| Compound | Space group | Theory | Result |
|---|---|---|---|
| Co₂RuIr₉ | P4/mmm, #123 | r2SCAN | V/N 14 Å³ per atom |
| Sr₃Ag₄In₂ | C2/m, #12 | r2SCAN | avg. Bader vol. (Sr) 21.0 Å³; avg. Bader vol. (Ag) 30.8 Å³; avg. Bader vol. (In) 31.0 Å³ |
| ordered BaMg₀.₈Zn₀.₂ | P4/mmm, #123 | r2SCAN | Ba 5d PDOS at E_F (states/eV/Ba atom) 1.00; Zn 3d PDOS at E_F (states/eV/Zn atom) 0.005 |
| Li₆MgBr₂Cl₆ | Fm-3m, #225 | r2SCAN | shortest Mg–Cl bond length 2.51 Å; shortest Li–Br bond length 2.62 Å |
| lead thiosilicate | P2₁/c, #14 | r2SCAN | n-type DOS effective mass 1.7 m_e; effective density of states in the conduction band at 300 K 5.7e+19 cm⁻³; energy difference between the first and second conduction bands 0.00 eV; effective mass of holes 2.4 m_e; valence-band density-of-states effective mass 4.5 m_e; N_V (300 K) 2.4e+20 cm⁻³ |
| CaSc₅S₆ | C2/m, #12 | r2SCAN | interband imaginary permittivity ε″ at 3 eV 0.54; interband imaginary permittivity ε″ at 5 eV 5.6 |
| ZrV₃Rh₆ | P2₁/m, #11 | r2SCAN | shortest V–Rh bond length 2.49 Å; shortest Zr–Rh bond length 2.68 Å |
| ScPdGa₄ | Cmcm, #63 | r2SCAN | V/N 17 Å³ per atom |